Calculated properties

gaseous Nb(SH)4, name: tetrakis(sulfanyl)niobium
functional: r2SCAN-D4//ωB97X-D3(BJ)
remark: not checked against measurements; a ground state's spin is unsure
AEA: 1.72 eV
vertical photodetachment energy of the anion: 2.21 eV

gaseous LaClBr, name: bromochlorolanthanum
functional: ωB97M-V//ωB97X-D3(BJ)
remark: not checked against measurements
AEA: 1.34 eV

gaseous Ru(OMe)3, name: trimethoxoruthenium
functional: B2GP-PLYP-D3(BJ)//ωB97X-D3(BJ)
remark: not checked against measurements; a ground state's spin is unsure
AEA: 1.13 eV
vertical photodetachment energy of the anion: 1.74 eV

gaseous SiEtCl, name: chloro(ethyl)silicon
functional: PBE0-D3(BJ)//ωB97X-D3(BJ)
remark: this method's mean absolute error is over its lab check's limit
AEA: 1.00 eV

gaseous CrO2(NH2), name: amidodioxochromium
functional: ωB97M-V//ωB97X-D3(BJ)
remark: not checked against measurements
AEA: 2.35 eV

gaseous ZnEt2(OH2), name: aquadiethylzinc
functional: ωB97M-V//ωB97X-D3(BJ)
remark: not checked against measurements; the ion is at best metastable; a dipole-bound anion wouldn't show in this basis
AEA (anion consists of loosely bound fragments): -0.38 eV

gaseous Ni(O2CH), name: (formato)nickel
functional: CCSD(T)//ωB97X-D3(BJ)
remark: not checked against measurements; a ground state's spin is unsure
AEA: 0.60 eV
vertical photodetachment energy of the anion: 1.13 eV

gaseous SeF2, name: selenium difluoride
functional: r2SCAN-D4//ωB97X-D3(BJ)
remark: this method's mean absolute error is over its lab check's limit
AEA: 2.23 eV

gaseous HfCp2Me, name: bis(cyclopentadienyl)(methyl)hafnium
functional: B2GP-PLYP-D3(BJ)//ωB97X-D3(BJ)
remark: not checked against measurements; more diffuse functions might bind the anion more
AEA: 0.22 eV
vertical photodetachment energy of the anion: 0.28 eV

gaseous Ru(CNMe), name: (methyl isocyanide)ruthenium
functional: ωB97M-V//ωB97X-D3(BJ)
remark: not checked against measurements; unsure, as CCSD(T) disagrees
AEA: 0.65 eV

gaseous BH3(thf), name: trihydrido(tetrahydrofuran)boron
functional: CCSD(T)//ωB97X-D3(BJ)
remark: not checked against measurements; the ion is at best metastable; a dipole-bound anion wouldn't show in this basis
AEA (anion consists of loosely bound fragments): -0.52 eV

gaseous BCl(OH2), name: aquachloroboron
functional: CCSD(T)//ωB97X-D3(BJ)
remark: not checked against measurements; the ion is at best metastable
AEA: 0.30 eV
vertical photodetachment energy of the anion: 0.60 eV